With r2SCAN ΔSCF on r2SCAN+rVV10 geometries, we obtain for a surface Al atom (bonded to 3 N, and to Cl of the adsorbate; 0.1 Å above the adsorbate-free surface's top heavy atom; one of 5 alike) beside reacted TaCl5 (split into Cl4Ta (on Al and N) and Cl (on Al)) on bare AlN(10-10) surface (at a coverage of 1.08/nm²) (remark: its lab check passed, but had no case like this; its calibration, in a metal, may not carry over; other products may be lower) an Al 2p3/2 BE (vs. E_vac of the adsorbate-free surface, one-point calibration to experiment) of 78.63 eV. Calculations on a surface Al atom (bonded to 4 O, and to O of the adsorbate; 1.7 Å below the adsorbate-free surface's top heavy atom) beside intact adsorbed Hf(OtBu)4 on amorphous Al2O3 with 7.2 OH per nm² (coverage 0.45 per nm²) with PBEsol ΔSCF on r2SCAN+rVV10 geometries (remark: its lab check passed, but had no case like this; one small patch, and a learned potential made the glass; the surface is metastable, as it has a lower form; partly dissociated, with a bond stretched by over 18%; its calibration, in a metal, may not carry over; a bond of the surface opens) yield an Al 2p3/2 BE (vs. E_vac of the adsorbate-free surface, one-point calibration to experiment) of 79.32 eV. Calculations on a surface Al atom (bonded to 6 Al, and to Cl and Ta of the adsorbate; 0.3 Å above the adsorbate-free surface's top heavy atom) beside the adsorbed product of the step TaCl5 → TaCl4* + Cl* on adsorbate-free Al (111) facet (at a coverage of 0.91/nm²) with PBEsol ΔSCF on r2SCAN+rVV10 geometries (remark: its lab check passed, but had no case like this; the product may have lower forms) yield an EB(Al 2p3/2) (EF = 0, calibrated to one experimental line) of 73.17 eV and a ΔBE(Al 2p3/2) vs. the substrate peak of 0.53 eV.